Calculated properties

formula & symmetry & case & functional & remark & theoretical band gap [eV] & observed \\
\hline
LaCoBN & P4/nmm, tetragonal & (100)-oriented surface, 9.2 Å thin film & DFT (LDA) & - & 0.00 & - \\
Sc2Rh4TlAl & P4/mmm, tetragonal & - & hybrid DFT (HSE06) & - & 0.00 & - \\
Sc3NiZn2 & P4/mmm, tetragonal & (110)-oriented surface, 9.1 Å thin film & hybrid DFT (HSE06) & - & 0.00 & - \\
ScZr2In3 & Cmmm & - & hybrid DFT (HSE06) & - & 0.00 & - \\
Pb6S5Te & C2/m, monoclinic & (010)-oriented surface, 12.8 Å thin film & hybrid DFT (HSE06) & - & 1.75 & - \\
AlSiTe & R-3m, rhombohedral & - & HISS+SOC & - & 1.65 & - \\
Au3Sn4 & - & (100) thin film, ca. 8 Å thick, in the ordered crystal's own setting, outermost Sn sites occupied by Bi & DFT (PBEsol) & - & 0.00 & - \\
GaAl2AsSb2 & I-4m2, tetragonal & (100)-oriented surface, 4.2 Å thin film & HISS & - & 2.11 & - \\
ScAlGe & C2/m, monoclinic & (100)-oriented surface, 8.2 Å thin film & DFT (r2SCAN) & - & 0.00 & - \\
Sc5Sb4S & I4/mmm, tetragonal & (110)-oriented surface, 11.4 Å thin film & HSE03 & - & 0.00 & - \\
NaHgF3 & R3c & (11-20) surface, 8.8 Å film & hybrid DFT (HSE06) & - & 3.97 & - \\
ZrNi3Zn2 & P-3m1, trigonal & (10-10)-oriented surface, 10.8 Å thin film & HSEsol & - & 0.00 & - \\
CaNi2Ga2 & P4/nmm, tetragonal & (100)-oriented surface, 8.2 Å thin film & HISS & - & 0.00 & - \\
La2AuGe & P4/mmm & (110) surface, 7.7 Å film & hybrid DFT (HSE06) & - & 0.00 & - \\
KP & P212121, orthorhombic & (100)-oriented surface, 15.0 Å thin film & hybrid DFT (HSE06) & doubtful: the gap is so narrow that the bands may be crossed or inverted & 0.02 & - \\
IrPd3As8 & R-3 & (0001) surface, 6.9 Å film & DFT (PBEsol) & - & 0.00 & - \\
In2GaAs3 & Cmc21, orthorhombic & (100)-oriented surface, 4.1 Å thin film & rMS-RPBEl & - & 2.02 & - \\
FeAgO4 & I41/a, tetragonal & - & DFT (r2SCAN) & - & 0.00 & - \\
Ba2La2CoTe2O12 & R-3, rhombohedral & - & r2SCAN+rVV10 & - & 1.61 & - \\
Mn4Fe2PtNi3 & P4mm, tetragonal & (110)-oriented surface, 4.0 Å thin film & HISS & - & 0.00 & - \\
Mg4ScZn5 & P4/mmm, tetragonal & (110)-oriented surface, 9.2 Å thin film & HISS & - & 0.00 & - \\
Sc4Au3Sn & R-3m & (10-10) surface, 5.6 Å film & hybrid DFT (HSE06) & - & 0.00 & - \\
YPdGa2 & Cmcm & (010) surface, 10.0 Å film & vdW-DF2 & - & 0.00 & - \\
ScMnGe & P-62m & (10-10) surface, 11.3 Å film & DFT (PBEsol) & - & 0.00 & - \\
Y3MnAl3Si2 & P-62m, hexagonal & (10-10)-oriented surface, 5.9 Å thin film & DFT (r2SCAN) & not the ground state & 0.00 & - \\
RhPoBr & C2/m & - & HSE06+D3 & - & 1.27 & - \\
CsKS & P4/nmm, tetragonal & - & HSEsol & - & 3.15 & - \\
YbPd2Si & - & (010) film, about 10 Å thick, with Au for the outermost Pd & GAM & 4f levels left out & 0.00 & - \\
α-UB2C & - & (001)-oriented surface, 4.1 Å thin film & hybrid DFT (HSE06) & - & 0.00 & bulk UB2C (β, rhombohedral, R-3m): band gap = 0 eV (a metal, no gap) \\
RbIn4I5 & - & (100) thin film, approximately 11 Å thick, {310} in cubic notation, with gold replacing the outermost indium & DFT (LDA) & - & 1.56 & - \\
MgPbS2 & R-3m & (11-20) surface, 3.9 Å film & hybrid DFT (HSE06) & - & 3.51 & - \\
ZrCuGa & P-6m2, hexagonal & - & HISS & - & 0.00 & - \\